Calculated properties

When a Si atom (bonded to 2 O at 1.66 Å, 1 C at 1.89 Å and 1 Si at 2.50 Å; 1.4 Å from the defect's centre; 1.2 Å into the amorphous SiO2 from the interface at the C face (000-1) of 4H-SiC) at an O vacancy (charge 0; 1.7 Å into the amorphous SiO2 from the interface at the C face (000-1) of 4H-SiC) in a stack of 4H-SiC with SiO₂ films on its polar faces (model 3) is calculated with PBEsol ΔSCF on HSE06 geometries (remark: atoms' shifts narrowly missed their lab check; one small model of the interface; the frozen core made Si's shifts 12% too large in test molecules), the Si 2p core-level shift relative to the same atom in the defect-free structure is -0.59 eV, the initial-state Si 2p binding energy shift relative to the same atom in the defect-free structure is -0.05 eV and the final-state term of ΔEB(Si 2p) relative to the same atom in the defect-free model is -0.54 eV.